Simulation summary

GeSi5 (space group P21/m), (001) surface, 9.5 Å film, hydrogen-capped; DFT-LDA (remark: doubtful: it includes the strain energy of another functional's geometry); γ (relative to bulk and molecular H₂) 0.105 J/m^2